DFT results

With rev-vdW-DF2//r2SCAN+rVV10, we obtain for the reaction Ru(tmm)(CO)3 → Ru(tmm)(CO)2* + CO (Ru(tmm)(CO)3 = tricarbonyl(trimethylenemethane)ruthenium) on (101) surface of α-cristobalite SiO2 with an areal chlorine density of 4.9 nm⁻² (1.63 nm² cell) (remark: r2SCAN+rVV10 missed its lab check on barriers) an activation barrier (from the adsorbed state) of 1.82 eV and a transition-state energy (relative to the separated reactants) of 1.46 eV.
Calculations on the reaction Si3H8(g) + H* → Si2H5* + SiH4(g) (exchange with a surface group; the molecule's Si atom gives one of its own H atoms to the leaving group, and takes the surface's) at a surface Si atom on H-terminated Si(110) (1.25 nm² cell) with ωB97M-V//r2SCAN+rVV10 (remark: not checked against measurements) yield an activation barrier (from the adsorbed state) of 1.73 eV, a transition-state energy (relative to the separated reactants) of 1.31 eV, a reverse barrier (from the adsorbed products) of 1.80 eV and an overall barrier (largest rise from any state to a later one, desorption included) of 1.73 eV.